- bare Ru(0001), reaction RuO4 → RuO3* + O* at a full inhibitor layer of thiophene (bound by thiophene → C4H4S*; 2.5 per nm²), 1.57 nm² cell, gas at 10 Pa: transition-state theory on optB88-vdW//r2SCAN+rVV10 (remark: not checked against measurements; an unconfirmed saddle; other bonds change too; with estimated vibrations) log10 of the site-normalised net rate (s⁻¹) at 150 °C, parallel reactions not considered 3.5, log10 of the site-normalised net rate (s⁻¹) at 250 °C, parallel reactions not considered 3.0, log10 of the site-normalised net rate (s⁻¹) at 350 °C, parallel reactions not considered 2.6
- amorphous Si3N4 with 4.3 NH2 and 4.3 NH per nm², reaction [C2F3O2]* + Hf(NMe2)4 → NMe2* + [C2F3O2]Hf(NMe2)3 (Hf(NMe2)4 = tetrakis(dimethylamido)hafnium) at a full inhibitor layer of CF3COOH (bound by CF3COOH + NH2* → C2O2F3* + NH3; 3.4 per nm²), less one molecule per cell,, 1.16 nm² cell, gas at 10 Pa: transition-state theory on r2SCAN+rVV10 (remark: not checked against measurements; an unconfirmed saddle; its edge-sharing tetrahedra may be unusually reactive; one patch of a glass that a learned potential made; the slab has a lower form; with estimated vibrations) log10 of the site-normalised net rate (s⁻¹) at 150 °C, parallel reactions not considered -22.1, log10 of the site-normalised net rate (s⁻¹) at 250 °C, parallel reactions not considered -19.0, log10 of the site-normalised net rate (s⁻¹) at 350 °C, parallel reactions not considered -16.9
- amorphous RuO2 film on Ru(0001) bearing 3.8 OH/nm² (model of the native oxide on Ru), reaction O-H* + HfCl4 → O-HfCl3* + HCl at a full inhibitor layer of acetylacetone (enol) (bound by Hacac + OH* → C5H7O2* + H2O; 2.5 per nm²), 1.57 nm² surface unit cell, gas-phase pressure of 10 Pa: transition-state theory on rev-vdW-DF2//r2SCAN+rVV10 (remark: not checked against measurements; from a constrained structure, not a true saddle; its electronic state is in doubt; one patch of a glass that a learned potential made; the true top may be higher; with estimated vibrations) log10 of the site-normalised net rate (s⁻¹) at 150 °C, parallel reactions not considered 4.1, log10 of the site-normalised net rate (s⁻¹) at 250 °C, parallel reactions not considered 4.1, log10 of the site-normalised net rate (s⁻¹) at 350 °C, parallel reactions not considered 3.9
- pristine TiN(100), reaction MoOCl4 → MoOCl3* + Cl* at a full inhibitor layer of bis(dimethylamino)dimethylsilane (bound by SiMe2(NMe2)2 → SiC4H12N* + C2H6N*; 1.1 per nm²), 1.78 nm² surface unit cell, gas-phase pressure of 10 Pa: transition-state theory on r2SCAN+rVV10 (remark: not checked against measurements; the product can fall back, so it assumes a further step that takes 1 s; with estimated vibrations) log10 of the site-normalised net rate (s⁻¹) at 250 °C, parallel reactions not considered -8.8, log10 of the site-normalised net rate (s⁻¹) at 400 °C, parallel reactions not considered -6.7, log10 of the site-normalised net rate (s⁻¹) at 550 °C, parallel reactions not considered -5.4
- amorphous SiO2 with 4.1 OH per nm², reaction O-H* + Mo(PhEt)2 → O-Mo(PhEt)(PhEt·H)* (Mo(PhEt)2 = bis(ethylbenzene)molybdenum) at a full inhibitor layer of acetic acid (bound by AcOH + OH* → C2H3O2* + H2O; 3.4 per nm²), 1.45 nm² cell, gas at 10 Pa: transition-state theory on optB88-vdW//r2SCAN+rVV10 (remark: not checked against measurements; a spectator ligand has slipped on or left its metal; one patch of a glass that a learned potential made; the product can fall back, so it assumes a further step that takes 1 s; the slab has a lower form; with estimated vibrations) log10 of the site-normalised net rate (s⁻¹) at 150 °C, parallel reactions not considered -27.4, log10 of the site-normalised net rate (s⁻¹) at 250 °C, parallel reactions not considered -25.1, log10 of the site-normalised net rate (s⁻¹) at 350 °C, parallel reactions not considered -23.6
- bare Cu(111), reaction Hf(NEtMe)4 → Hf(NEtMe)3* + NEtMe* (Hf(NEtMe)4 = tetrakis(ethylmethylamido)hafnium) at a full inhibitor layer of acetic acid (bound by AcOH → C2H3O2* + ½ H2; 6.7 per nm²), less one molecule per cell,, 1.48 nm² cell, gas at 10 Pa: transition-state theory on r2SCAN+rVV10 (remark: not checked against measurements; the inhibitors move aside, over an unknown barrier; with estimated vibrations) log10 of the site-normalised net rate (s⁻¹) at 150 °C, parallel reactions not considered -12.4, log10 of the site-normalised net rate (s⁻¹) at 250 °C, parallel reactions not considered -11.2, log10 of the site-normalised net rate (s⁻¹) at 350 °C, parallel reactions not considered -10.3
- (NH2 + H)/Si(100)-(2×1) (1 NH2 and 1 H per dimer, all NH2 on the same side of the row), reaction BuSH → SBu* + H* (by S-H scission, opening one of the surface's Si-Si bonds; BuSH = butanethiol), 1.18 nm² surface unit cell, gas-phase pressure of 10 Pa: transition-state theory on ωB97M-V//r2SCAN+rVV10 (remark: r2SCAN+rVV10 missed its lab check on sticking probabilities; with estimated vibrations) log10 of the site-normalised net rate (s⁻¹) at 150 °C, parallel reactions not considered -18.1, log10 of the site-normalised net rate (s⁻¹) at 250 °C, parallel reactions not considered -15.1, log10 of the site-normalised net rate (s⁻¹) at 350 °C, parallel reactions not considered -13.0, log10 of the site-normalised net rate (s⁻¹) at 450 °C, parallel reactions not considered -11.5
- a-Al2O3 (7.2 OH/nm²), reaction HBpin → B(pin)* + H* (HBpin = pinacolborane), 1.11 nm² surface unit cell, gas-phase pressure of 10 Pa: transition-state theory on rev-vdW-DF2//r2SCAN+rVV10 (remark: this method missed its lab check on sticking probabilities; includes a surface proton's move; one patch of a glass that a learned potential made; the product can fall back, so it assumes a further step that takes 1 s; the product is barely a minimum; the slab has a lower form; with estimated vibrations) log10 of the site-normalised net rate (s⁻¹) at 150 °C, parallel reactions not considered -10.3, log10 of the site-normalised net rate (s⁻¹) at 250 °C, parallel reactions not considered -11.2, log10 of the site-normalised net rate (s⁻¹) at 350 °C, parallel reactions not considered -11.8, log10 of the site-normalised net rate (s⁻¹) at 450 °C, parallel reactions not considered -12.2
- a-HfO2 (6.7 OH/nm²), reaction O-H* + Hf(MeCp)2Me(OMe) → O-Hf(MeCp)2(OMe)* + CH4 (Hf(MeCp)2Me(OMe) = methoxo(methyl)bis(methylcyclopentadienyl)hafnium) at a full inhibitor layer of (dimethylamino)trimethylsilane (bound by SiMe3(NMe2) + H* → SiC3H9* + C2H7N; 2.5 per nm²), less one molecule per cell,, 1.19 nm² surface unit cell, gas-phase pressure of 10 Pa: transition-state theory on rev-vdW-DF2//r2SCAN+rVV10 (remark: not checked against measurements; a spectator ligand has slipped on or left its metal; an unconfirmed saddle; one patch of a glass that a learned potential made; the separated products may be too high; with estimated vibrations) log10 of the site-normalised net rate (s⁻¹) at 150 °C, parallel reactions not considered -11.5, log10 of the site-normalised net rate (s⁻¹) at 250 °C, parallel reactions not considered -10.2, log10 of the site-normalised net rate (s⁻¹) at 350 °C, parallel reactions not considered -9.2
- native oxide of molybdenum, modeled as amorphous MoO3 with 4.1 OH per nm², reaction HfCp(NMe2)3 → Hf(C5H5)(NMe2)2* + NMe2* (HfCp(NMe2)3 = (cyclopentadienyl)tris(dimethylamido)hafnium), 1.46 nm² surface unit cell, gas-phase pressure of 10 Pa: transition-state theory on HSE06-D3(BJ)//r2SCAN+rVV10 (remark: r2SCAN+rVV10 missed its lab check on sticking probabilities; a lower path may exist; an electron probably moves on adsorption; its electronic state is in doubt; one patch of a glass that a learned potential made; the path was followed in a higher electronic state; the product can fall back, so it assumes a further step that takes 1 s; with estimated vibrations) log10 of the site-normalised net rate (s⁻¹) at 150 °C, parallel reactions not considered -0.4, log10 of the site-normalised net rate (s⁻¹) at 250 °C, parallel reactions not considered -2.1, log10 of the site-normalised net rate (s⁻¹) at 350 °C, parallel reactions not considered -4.5, log10 of the site-normalised net rate (s⁻¹) at 450 °C, parallel reactions not considered -6.2
- clean W(110) surface, reaction [S]* + HfCp(NMe2)3 → NMe2* + [S]Hf(C5H5)(NMe2)2* (HfCp(NMe2)3 = (cyclopentadienyl)tris(dimethylamido)hafnium) at a full inhibitor layer of benzenethiol (bound by PhSH → C6H5* + S* + ½ H2; 2.0 per nm²), 1.48 nm² surface unit cell, gas-phase pressure of 10 Pa: transition-state theory on rev-vdW-DF2//r2SCAN+rVV10 (remark: not checked against measurements; from a constrained structure, not a true saddle; the product can fall back, so it assumes a further step that takes 1 s; with estimated vibrations) log10 of the site-normalised net rate (s⁻¹) at 150 °C, parallel reactions not considered -21.1, log10 of the site-normalised net rate (s⁻¹) at 250 °C, parallel reactions not considered -18.7, log10 of the site-normalised net rate (s⁻¹) at 350 °C, parallel reactions not considered -18.7
- native oxide of tungsten, modeled as amorphous WO3 with 4.1 OH per nm², reaction [C4H9O3P]H* + MoCl5 → [C4H9O3P]MoCl4* + HCl at a full inhibitor layer of butylphosphonic acid (bound by BuPO3H2 + OH* → PC4H10O3* + H2O; 1.4 per nm²), 1.46 nm² surface unit cell, gas-phase pressure of 10 Pa: transition-state theory on HSE06-D3(BJ)//r2SCAN+rVV10 (remark: not checked against measurements; a chelated product may be lower; no saddle was found; one patch of a glass that a learned potential made; the products lie above the transition state; with estimated vibrations) log10 of the site-normalised net rate (s⁻¹) at 250 °C, parallel reactions not considered 1.8, log10 of the site-normalised net rate (s⁻¹) at 400 °C, parallel reactions not considered 1.9, log10 of the site-normalised net rate (s⁻¹) at 550 °C, parallel reactions not considered 2.0